DFT results

When a 5-layer stack of WS2 in AbA BcB CaC AbA BaB stacking (anion positions in capital letters, lowest atomic plane first) is calculated with optB86b-vdW (remark: not checked against measurements), the separation of the closest atomic planes of layers 1 and 2 (numbered bottom to top) is 3.066 Å, the separation of the closest atomic planes of layers 2 and 3 (numbered bottom to top) is 3.065 Å, the separation of the closest atomic planes of layers 3 and 4 (numbered bottom to top) is 3.065 Å and the separation of the closest atomic planes of layers 4 and 5 (numbered bottom to top) is 3.074 Å.